formula & symmetry & system & theory & net spin magnetization summed over all Hf sites [electrons] & net spin magnetization summed over all O sites [electrons] & net spin magnetization summed over all Ru sites [electrons] \\
\hline
monoclinic HfO2 & P21/c, No. 14 & Ru replacing Hf, Q = +2, S = 1, ~C1 & PBEsol on HSE06 geometries & 0.02 & 0.81 & 1.17 \\